First-principles data

Within r²SCAN, Cd2IrPd2Zr2 (001) [I4/mmm, No. 139] is found to have a workfunction of 3.53 eV. Within r²SCAN, AlHMo8Si7Tc16 [Cm, No. 8] (spin polarization neglected) is found to have a volume of 13.6 Å³/atom. Within r²SCAN, ScInTe2 [R-3m] is found to have a density ρ of 5.59 g cm⁻³, an atomization energy per atom of 3.74 eV per atom and a D(EF) of 0.103 per eV per atom. K2PdSe2 [C2/m, No. 12] was studied in HSE, where its calculated band-gap energy equals 1.78 eV. Sc2HfTe2 [I4/mmm] was studied in r2SCAN+rVV10, where its bulk modulus B equals 42 GPa. Within r2SCAN+rVV10, Be2AlSbTe2 [Pmmm] is found to have an enthalpy of formation of -0.09 eV per atom. Bi16Cu4Li6Mg5Ni14 (0001) [R-3m, No. 166] was studied in r²SCAN (remark: on (0001), nearest to Ni), where its r2SCAN H2(g) dissociative chemisorption barrier equals 0.92 eV. Within r²SCAN, FeIr2Ti (221) [Fm-3m, No. 225] is found to have a workfunction of 4.18 eV.